* Cu2ZnSnTeSe3 (Cm): HSEsol formation energy -0.46 eV per atom
* K4MgAl2SiO8 (P-4): r²SCAN formation energy -2.65 eV per atom
* BeO (F-43m): r²SCAN formation energy -2.96 eV per atom [experiment: BeO (α, P63mc): formation enthalpy -145.4 kcal/mol (298 K)]
* Ag7C32AsN24 (Cm), treated as non-magnetic: r2SCAN+D4 formation energy 0.53 eV per atom
* Co-Ga compound Co2Ga3 (P-3m1): r²SCAN formation energy -0.16 eV per atom
* Pb12Ti11TcO35F (P4mm): r²SCAN formation energy -2.46 eV per atom
* lanthanum gold antimonide La2AuSb4 (P-4m2): r²SCAN formation energy -0.94 eV per atom
* palladium aluminum germanide Pd3Al4Ge (R3m): r²SCAN formation energy -0.63 eV per atom
* CuZn6Be6SnS14 (P1): r2SCANh formation energy -0.95 eV per atom
* zirconium tantalum nitride ZrTa2N (P4/nmm): r²SCAN formation energy -0.94 eV per atom
* Ru4Ir6Sb11Te9 (P1): r2SCAN+rVV10 formation energy -0.42 eV per atom
* Y6N5F (C2/m): r²SCAN formation energy -2.12 eV per atom